DFT results

When K2CaZnBi2 in Ibam is calculated with r2SCAN+rVV10, the volume is 34.8 Å3/atom. When Cs2Na2ZnAs2 in R-3m is calculated with r2SCAN+rVV10, the minimum zinc–arsenic bond distance d_min is 2.27 Å, the minimum sodium–arsenic bond distance d_min is 3.21 Å and the minimum cesium–arsenic bond distance d_min is 3.48 Å. When BaIr4Ga6 in P-6m2 is calculated with r2SCAN meta-GGA, the hyperbolic bandwidth is 0.00 eV and the average interband ε₂ between 800 and 2500 nm is 53. We ran r2SCAN+rVV10 on Rb2LiRhCl6 in P-3m1 and found that its average atomic basin volume of rubidium from Bader analysis is 27.4 Å^3, its average atomic basin volume of lithium from Bader analysis is 3.4 Å^3, its average atomic basin volume of rhodium from Bader analysis is 13.1 Å^3 and its average atomic basin volume of chlorine from Bader analysis is 28.7 Å^3. We ran r2SCAN+rVV10 on Ba2GaGeTe5 in Cmc21 and found that its E_form is -1.03 eV/atom. We ran r2SCAN meta-GGA on FeCo2AlC in P4/mmm and found that its theoretical electronic band gap is 0.00 eV. When HfZrNb2Ge2 in I4mm is calculated with r2SCAN meta-GGA, the ω_p is 4.51 eV, the root-mean-square Fermi velocity is 5.59 ×10⁵ m/s, the electrical resistivity times electron MFP is 14.4 ×10⁻¹⁶ Ω m², the minimum plasma frequency is 3.76 eV, the highest plasma frequency ω_p in any direction is 4.85 eV and the resistivity–mean free path product along the best axis is 12.9 ×10⁻¹⁶ Ω m². We ran r2SCAN+rVV10 on C14H18ClCuN4S2 in P-1 and found that its C 2p orbital occupancy per atom is 2.6, its C 2p-band center vs. VBM (occupied states) is -6.15 eV, its S 3p orbital occupancy per atom is 4.4, its S 3p-band center vs. VBM (occupied states) is -2.90 eV, its Cl 3p orbital occupancy per atom is 5.7 and its Cl 3p-band center vs. VBM (occupied states) is -2.88 eV. When VCo6Si in P4/mmm is calculated with r2SCAN meta-GGA, the principal component of the electric field gradient at the vanadium site is -1.36 ×10²¹ V/m², the η_Q(V) is 0.00, the magnitude of the V quadrupole coupling constant is 1.71 MHz, the highest V NQR frequency is 0.366 MHz, the principal component of the electric field gradient at the silicon site is -0.21 ×10²¹ V/m² and the η_Q(Si) is 0.00. We ran r2SCAN meta-GGA on Co6NiP4 in P-6m2 and found that its E_form is -0.43 eV/atom. We ran r2SCAN with spin–orbit coupling on strontium hexafluoroarsenate in Pm-3m and found that its valence-band spin splitting is 0.00 meV, its linear-in-k valence-band spin-splitting parameter is 0.00 eV Å, its magnitude of the conduction-band spin splitting is 0.00 meV and its linear spin-splitting coefficient of the conduction band is 0.00 eV Å. We ran r2SCAN meta-GGA on Mg3Ni4As4 in Immm and found that its principal component of the electric field gradient at the nickel site is 3.59 ×10²¹ V/m², its η_Q(Ni) is 0.59, its magnitude of the Ni quadrupole coupling constant is 14.1 MHz and its highest Ni NQR frequency is 7.44 MHz.